Formula & Symmetry & Theory & Result \\
\hline
orthorhombic Tl$_{2}$PdSe$_{2}$ & Pbam, No. 55 & r2SCAN+rVV10 & real part of the dielectric constant at a wavelength of 633 nm 2.4; ε$_{2}$ at 633 nm 17 \\
monoclinic IrSiSe & P2$_{1}$/c, No. 14 & HSE06 & computed smallest valence-to-conduction band separation at the same k-point 1.75 eV; computed E$_{g}$^SOC 1.59 eV; computed minimum direct band gap with spin-orbit coupling 1.73 eV \\
Ba14SrMg & Amm2 & r2SCAN & saturation magnetization 0.001 T; Fermi-level spin polarization -9 % \\
orthorhombic Mn$_{2}$TaO$_{5}$ & Cmcm, No. 63 & r2SCAN+U & magnetization M 1.12 μB/atom \\
La3As2 & R-3m & r2SCAN+rVV10 & centre of gravity of the occupied As 4p states with respect to the Fermi energy -2.37 eV \\
monoclinic Ti$_{2}$PtCu & P2$_{1}$/m, No. 11 & r2SCAN & elastic constant C$_{11}$ 267 GPa; elastic constant C$_{12}$ 122 GPa; elastic constant C$_{13}$ 117 GPa; elastic constant C$_{22}$ 305 GPa; elastic constant C$_{23}$ 109 GPa; elastic constant C$_{33}$ 221 GPa \\
orthorhombic Ta$_{6}$Cr$_{3}$Fe$_{3}$C$_{2}$ & Imm2, No. 44 & r2SCAN & density of electronic states at ε$_{F}$ 0.37 per eV per atom \\
Zr8CO3 & C2/m & r2SCAN & main component V$_{zz}$ of the EFG tensor at C 0.07 ×10²¹ V/m²; carbon electric field gradient (EFG) asymmetry parameter 0.62 \\
V6Cr5Rh & Immm & r2SCAN & saturation magnetization 0.14 T; Fermi-level spin polarization -61 % \\
orthorhombic Ba$_{2}$CaAlSi$_{2}$ & Ibam, No. 72 & r2SCAN & atomic volume 29.9 Å³/atom \\
trigonal ordered CdTe$_{0.5}$S$_{0.5}$ & P3m1, No. 156 & r2SCAN & r²SCAN energy gap without spin-orbit interaction 0.49 eV \\
hexagonal NaHg$_{2}$O$_{2}$Br & P6$_{2}$22, No. 180 & r2SCAN & main component V$_{zz}$ of the EFG tensor at Na 1.53 ×10²¹ V/m²; sodium electric field gradient (EFG) asymmetry parameter 0.15; absolute value of eQV_zz/h at the sodium nucleus 3.85 MHz; highest Na NQR frequency 1.93 MHz; main component V$_{zz}$ of the EFG tensor at O -13.1 ×10²¹ V/m²; oxygen electric field gradient (EFG) asymmetry parameter 0.58 \\
Zr5Ge2Sb & I4/mcm & r2SCAN & incompressibility 125 GPa \\
tetragonal Ba$_{2}$HfVO$_{6}$ & I4/mmm, No. 139 & r2SCAN+U shifted to the HSE06 gap & computed energy difference ΔE (absorption onset minus band gap) 1.37 eV; direct absorption edge (α = 10 μm⁻¹) 4.25 eV; α at 589 nm (direct transitions only) 0.00 per μm; photovoltaic efficiency limit of a 0.5 μm film from direct optical transitions 1.4 % \\
tetragonal TiRhPtIn & I-4m2, No. 119 & r2SCAN & Ti 3d orbital occupancy per atom 2.8; centre of gravity of the occupied Ti 3d states with respect to the Fermi energy -2.66 eV; Rh 4d orbital occupancy per atom 8.4; centre of gravity of the occupied Rh 4d states with respect to the Fermi energy -2.96 eV; Pt 5d orbital occupancy per atom 8.9; centre of gravity of the occupied Pt 5d states with respect to the Fermi energy -4.24 eV \\
orthorhombic Ag$_{3}$ZnAl$_{2}$ & Imma, No. 74 & r2SCAN & Ag 4d orbital occupancy per atom 9.8; centre of gravity of the occupied Ag 4d states with respect to the Fermi energy -5.93 eV; Zn 3d orbital occupancy per atom 10; centre of gravity of the occupied Zn 3d states with respect to the Fermi energy -8.07 eV; Al 3p orbital occupancy per atom 2.7; centre of gravity of the occupied Al 3p states with respect to the Fermi energy -4.07 eV \\